Computed values

| compound | symmetry | system | theory | remark | result |
|---|---|---|---|---|---|
| NiAuTe4 | P2/m | neutral Te vacancy (4-fold site), 24-atom cell | BEEF-vdW | - | density of states within about 0.4 eV of the Fermi level 0.527 states/eV per atom |
| ordered Ga0.5Al0.5P | No. 5 | magnesium replacing aluminum (MgAl) (site 2 of 4), sublattice concentration 1/8 | LDA | doubtful | net spin moment of the cell 0.103 μB; largest spin moment on one atom 0.035 μB |
| Zr5Ge2Sb | No. 69 | neutral zirconium interstitial (Zr_i), pure-element reservoirs, 32-atom supercell | r²SCAN+SOC | doubtful: it includes the strain energy of another functional's geometry | defect formation energy 4.28 eV |
| Ba3TcO6 | No. 12 | - | MACE-MPA-0 (machine-learned potential) | - | volume 17.4 Å³/atom |